Computed values

* monoclinic CuO [C2/m]: r²SCAN+U minimum Cu–O interatomic distance 1.92 Å